initially bare Si(100), with buckled dimers (p(2×2)), then modified (added HF: 5.1 per nm²), recoil ejection of F from the surface, kick along the outward normal to the F atom, which has 1 F-Si bond to the surface and is outermost, 1.18 nm² cell at 0 K
functional: HSE06 on r2SCAN geometries
remark: the same calculation in r2SCAN missed its lab check on differences between elements' cohesive energies
frozen-geometry removal energy E_rem of neutral F: 6.09 eV